Computed values

| crystal | symmetry | functional | remark | magnetic moment per atom [μB per atom] |
|---|---|---|---|---|
| sodium lanthanum oxide (NaLaO₂) | P4/nmm | DFT-r2SCAN | - | 0.0 |
| magnesium zirconate (MgZrO₃) | R3c | r2SCAN+rVV10 | - | 0.0 |
| NaTbSiO₄ | Pnma | DFT-r2SCAN | 4f moments left out | 0.0 |
| barium tellurite (BaTeO₃) | R3c | DFT-r2SCAN | - | 0.0 |
| BeGa₂O₄ | P-3m1 | DFT-r2SCAN | - | 0.0 |
| Pt₄Zn₃Ge₃Si₂ | P-43m | DFT-r2SCAN | - | 0.0 |
| TlIClF | P2₁/m | rev-vdW-DF2 | - | 0.0 |
| Bi2MgHfO6 | P21/c | DFT-r2SCAN | - | 0.0 |